First-principles data

Calculations on substitutional P on the Sc site at the Al3Sc(111)/Ti(0001) coincidence interface (most stable site, solute coverage 1 per 0.87 nm², surface-cell ratio 1:4, rotation angle 0°, Ti strain -1.6% and -1.6%) with r2SCAN (remark: an idealized interface, with no sites tried inside the Ti) yield a shortest P-Ti distance from the solute of 2.52 Å, a shortest P-Al distance from the solute of 2.85 Å and a Voronoi atomic volume of segregated P of 16.1 Å3.